* wurtzite AlN with 16.7% In on the cation sublattice, (0001) film, biaxial strain ε = +3%, one Al40In8N48 quasirandom cell, no domain walls: LDA (remark: not checked against measurements) elastic stiffness C11 311 GPa, elastic stiffness C12 99 GPa, elastic stiffness C13 105 GPa, elastic stiffness C33 275 GPa, elastic stiffness C44 107 GPa